Calculated properties

Compound & Theory & Remark & n(633 nm) \\
\hline
glassy SnO$_{2}$-ZnO-In$_{2}$O$_{3}$ (molar ratio 72.8:18.5:8.7) & r²SCAN with HSE06's shift & a learned potential made the glass & 2.094 \\
glassy ZnO–HfO$_{2}$–In$_{2}$O$_{3}$–GeO$_{2}$ (58.7 mol% ZnO, 20.7 mol% HfO$_{2}$, 8.7 mol% In$_{2}$O$_{3}$, 12 mol% GeO$_{2}$) & r²SCAN with HSE06's shift & a learned potential made the glass & 2.002 \\
glassy H$_{21}$Si$_{79}$ (density 2.302 g/cm³) & r²SCAN with HSE06's shift & a learned potential made the glass; this method failed a lab check: refractive index & 4.031 \\
glassy C$_{30}$H$_{11}$Si$_{59}$ (density 2.535 g/cm³) & r²SCAN with HSE06's shift & a learned potential made the glass; this method failed a lab check: refractive index & 3.209 \\
glassy SnO$_{2}$-In$_{2}$O$_{3}$-Ga$_{2}$O$_{3}$ (molar ratio 80.2:13.2:6.6) & r²SCAN with HSE06's shift & a learned potential made the glass & 2.091 \\
glassy C$_{10}$H$_{7}$N$_{27}$Si$_{56}$ (density 2.392 g/cm³) & r²SCAN with HSE06's shift & a learned potential made the glass; this method failed a lab check: refractive index & 2.926 \\
amorphous Sn54Zn31Zr8In7 oxide & r²SCAN with HSE06's shift & a learned potential made the glass & 2.066 \\
glassy In$_{2}$O$_{3}$-HfO$_{2}$ (molar ratio 62.6:37.4) & r²SCAN with HSE06's shift & a learned potential made the glass & 2.101 \\
glassy SnO$_{2}$-ZnO-In$_{2}$O$_{3}$ (molar ratio 52.7:37.4:9.9) & r²SCAN with HSE06's shift & a learned potential made the glass & 2.078 \\
glassy Si$_{74}$H$_{19}$O$_{7}$ (density 2.153 g/cm³) & r²SCAN with HSE06's shift & a learned potential made the glass; this method failed a lab check: refractive index & 3.636 \\
glassy ZnO–In$_{2}$O$_{3}$–SnO$_{2}$–Ga$_{2}$O$_{3}$ (69 mol% ZnO, 12.9 mol% In$_{2}$O$_{3}$, 14 mol% SnO$_{2}$, 4.1 mol% Ga$_{2}$O$_{3}$) & r²SCAN with HSE06's shift & a learned potential made the glass & 2.077 \\
glassy In$_{2}$O$_{3}$-ZrO$_{2}$ (molar ratio 90.5:9.5) & r²SCAN with HSE06's shift & a learned potential made the glass & 2.147 \\